Simulation summary

(001) face of silicon (2×1 structure, rest of the surface covered with H), band of the symmetric Si-H stretch of SiH3 bonded to Si (one mode per cell) at the reacting site after the step Si2H6(g) → Si2H5* + H* (at the two atoms of one dimer (bare Si and bare Ge)), 2.4 nm² surface cell
functional: rev-vdW-DF2
remark: not checked against measurements; the product may have lower forms
infrared intensity I⊥ (per cell, field perpendicular to the surface plane): 0.1 km/mol

(0001)-oriented α-Al2O3 with a hydroxylated surface (15.3 bridging OH sites/nm²), band of the bend of OH bonded to two Al (mixed with the rock of CH3 bonded to Si; the lower in wavenumber of 2 such; 2 modes per cell) at the reacting site after the step O-H* + SiMe2(NMe2)2 → O-SiMe2(NMe2)* + HNMe2, 1.4 nm² surface cell
functional: rev-vdW-DF2
remark: not checked against measurements; the product may have lower forms; less sure, as it couples to atoms that were held
infrared intensity I⊥ (per cell, field perpendicular to the surface plane): 18 km/mol

amorphous SiO2 slab bearing 4.1 OH per square nanometer of surface, band of the bend of CH bonded to two C and Hf (the 4th highest in wavenumber of 5 such; 2 modes per cell) at the reacting site before the step O-H* + O-Hf(C5H5)(NMe2)2* → (O)2Hf(C5H5)(NMe2)* + HNMe2 (earlier: HfCp(NMe2)3 binds at O-H and loses NMe2 as HNMe2), 1.5 nm² surface cell
functional: PBEsol
remark: not checked against measurements; one small patch, and a learned potential made the glass
infrared intensity I⊥ (per cell, field perpendicular to the surface plane): 0.2 km/mol

β-Si3N4(0001) with 6.0 NH2/nm² and 6.0 NH/nm², band of the antisymmetric N-H stretch of hydrogen-bonded NH2 bonded to two Si (one mode per cell) at the reacting site after the step N-MoF5* + NH3 → N-MoF4(NH2)* + HF (earlier: MoF6 binds at N-H and loses F as HF; one surface proton had also moved), 1.5 nm² surface cell
functional: r2SCAN+rVV10
remark: not checked against measurements; the product may have lower forms
infrared intensity I⊥ (per cell, field perpendicular to the surface plane): 47 km/mol

GaN(0001), with NH2 on three in four of the top Ga atoms and NH3 on the rest, band of the torsion of NH2 bonded to Ga (the 3rd highest in wavenumber of 4 such; 3 modes per cell), 1.0 nm² cell
functional: PBEsol
remark: not checked against measurements; the slab has an unscreened polarization field; rough, from few k-points
sum of the two in-plane components of the infrared intensity per cell: 590 km/mol

H–Ge(100)(2×1) with one Ge–H bond per dimer atom, band of the bend of GeH bonded to three Ge (16 modes per cell), 1.3 nm² surface cell
functional: r2SCAN+rVV10
remark: not checked against measurements; this method's intensities are noisy on Si and Ge, and weak ones by twofold or more
infrared intensity I⊥ (per cell, field perpendicular to the surface plane): 0.6 km/mol

hydroxylated monoclinic HfO2(-111), with 2.3 terminal OH and 2.3 bridging OH per nm², band of the Hf-O stretch of OH bonded to Hf (one mode per cell) at the reacting site before the step O-H* + WF6 → O-WF5* + HF, 1.3 nm² cell
functional: r2SCAN+rVV10
remark: not checked against measurements; less sure, as it couples to atoms that were held
infrared intensity I⊥ (per cell, field perpendicular to the surface plane): 26 km/mol

clean Si0.5Ge0.5(001)-2×1, band of the rock of AsH2 bonded to Si (one mode per cell) at the reacting site after the step AsH3(g) → AsH2* + H* (at the two atoms of one dimer (bare Si and bare Si)), 2.5 nm² surface cell
functional: rev-vdW-DF2
remark: not checked against measurements; the product may have lower forms
infrared intensity I⊥ (per cell, field perpendicular to the surface plane): 2.9 km/mol

bare Ru(0001) surface, band of the C-C stretch of CH3 bonded to C (mixed with the skeletal bend at Ru bonded to C and 9 Ru; one mode per cell) at the reacting site before the step Et* + H* → C2H6 (earlier: C2H6 dissociates at a bond to H), 1.0 nm² surface cell
functional: r2SCAN+rVV10
remark: not checked against measurements
infrared intensity I⊥ (per cell, field perpendicular to the surface plane): 0.5 km/mol